Task: estimate the r2SCAN result for CmMnAsO in P4/nmm.
Answer: valence-band hole effective mass within the ab plane 0.41 m_0 and m_h* (∥ c) 18 m_0

Task: estimate the r2SCAN+rVV10 result for La₃ScSb₂ in Immm.
Answer: EFG V_zz (Sc) -1.22 ×10²¹ V/m², electric field gradient asymmetry η at the scandium nucleus 0.05, absolute value of the nuclear quadrupole coupling constant of scandium 6.48 MHz, highest zero-field quadrupole resonance frequency of the Sc nuclei 1.39 MHz, EFG V_zz (Sb) -3.34 ×10²¹ V/m² and electric field gradient asymmetry η at the antimony nucleus 0.45

Q: What does r2SCAN give for La6SnGe2 in Immm?
A: The Curie point temperature is 102 K, the mean-field critical temperature is 184 K, the Curie–Weiss temperature is 165 K and the magnon bandwidth is 597 meV.

Q: What does r2SCAN+rVV10 shifted to the HSE06 gap give for CsRbCu₂Se₂ in P2₁/m?
A: The calculated E_onset − E_g is 0.01 eV, the absorption threshold for vertical transitions at α = 10 μm⁻¹ is 2.79 eV, the α_direct at λ = 589 nm is 0.00 per μm and the ideal PCE at 0.5 μm absorber thickness (direct transitions only) is 10.1 %.

Q: What does r2SCAN give for CsYZnO₃ in Cmcm?
A: The calculated E_g is 3.60 eV.

Task: estimate the r2SCAN result for Mg₉Si₅ in R32.
Answer: energy offset between the first and second valence bands 0.31 eV

Q: What does r2SCAN+rVV10 give for HgIn₃F₃ in P2₁/m?
A: The PDOS(E_F) of mercury 5d orbitals per eV per atom of Hg is 0.008, the PDOS(E_F) of indium 5s orbitals per eV per atom of In is 0.11, the PDOS(E_F) of indium 5p orbitals per eV per atom of In is 0.37 and the PDOS(E_F) of fluorine 2p orbitals per eV per atom of F is 0.048.

Task: estimate the r2SCAN+U result for Mg₃₀CoVO₃₂ in P4/mmm.
Answer: average Bader charge of Mg 1.74 e, average Bader charge of Co 1.32 e, average Bader charge of V 1.44 e and average Bader charge of O -1.72 e